Calculations on CuIr$_4$Rh$_5$ [P4/mmm, No. 123] with r2SCAN meta-GGA yield a Rh–Cu nearest-neighbor distance of 2.63 Å, a Rh–Ir nearest-neighbor distance of 2.66 Å and a smallest rhodium–rhodium separation d$_{min}$ of 2.70 Å.
With r2SCAN meta-GGA, we obtain for Rb8Ga5H15 [Fd-3] a formation energy per atom of -0.3 eV per atom.
Calculations on Ag$_2$Rb$_2$GeSe$_4$ [Fddd, No. 70] with r2SCAN+rVV10 shifted to the HSE06 gap yield a refractive index extrapolated to infinite wavelength of 2.36, a high-frequency dielectric constant of 5.58, a RI at 589 nm of 2.57, a birefringence in the long-wavelength limit of 0.060, a birefringence (λ = 589 nm) of 0.164 and a threshold energy for direct absorption of 1 per micrometer of 2.48 eV.
With r2SCAN meta-GGA, we obtain for InLa$_{12}$Ge$_5$ [Immm, No. 71] an avg. Bader vol. (La) of 30.2 Å³, an avg. Bader vol. (In) of 47.0 Å³ and an avg. Bader vol. (Ge) of 31.4 Å³.
Calculations on sanguite (potassium trichlorocuprate(II)) [P2$_1$/c, No. 14] with r2SCAN+rVV10 yield a total magnetic moment per atom of 0.0 μB per atom.
Calculations on HoPtGe [Pnma] with r2SCAN meta-GGA yield a Re(ε) at 633 nm of 3.0 and a dielectric loss factor ε″ at 633 nm wavelength of 14.
Calculations on Ca$_5$Ge$_4$ [C2/m, No. 12] with r2SCAN meta-GGA (remark: metallic, and in good metals electrons carry most of the heat) yield a Pugh ratio (K/G) of 1.38, a longitudinal sound velocity of 5.04 km/s, a shear-wave speed c$_s$ of 3.06 km/s, a mean sound velocity v$_m$ of 3.38 km/s, a Debye temperature of 341 K and a glass limit of κ$_{lat}$ of 0.71 W/(m K).
With r2SCAN+U, we obtain for Cr2O3 [Pbcn] an energy above the ground-state hull of 50 meV atom⁻¹ and a density of 5.36 g/cc. In experiments on Cr2O3 (corundum, R-3c), the density is 5.21 g/cm³.
With r2SCAN shifted to the HSE06 gap, we obtain for Th$_2$LiNa$_3$S$_6$ [C2/m, No. 12] a threshold energy for direct absorption of 1 per micrometer of 3.96 eV, a theoretical absorption onset relative to the band gap of 0.22 eV, a threshold energy for direct absorption of 10 per micrometer of 4.19 eV, a direct absorption coefficient at 589 nm of 0.00 per μm and a limiting efficiency of a 0.5-micrometre-thick solar cell based on the direct absorption spectrum of 0.1 %.
With r2SCAN+U, we obtain for Co$_2$VO$_7$P [Cm, No. 8] a 2p-projected electron count per O site in the occupied bands of 5.0 and an occupied O 2p band center relative to the valence band maximum of -3.48 eV.
With r2SCAN meta-GGA, we obtain for Sr2ZrPt7Ge3 [I-4m2] an average interband contribution to Im(ε) in the 800–2500 nm range of 31.
Calculations on BiCs$_3$Sb$_2$O$_6$ [P$\bar{3}$m1, No. 164] with r2SCAN meta-GGA yield a theoretical energy band gap of 1.8 eV.